[PBE0-D3(BJ)//ωB97X-D3(BJ)] gas-phase dissociative ionization e⁻ + iPr-amd → CH3CNCH(CH3)2⁺ + NiPr + 2 e⁻, parent molecule: the neutral radical of the N,N'-diisopropylacetamidinato ligand (remark: not checked against measurements): thermochemical threshold at 0 K = 8.94 eV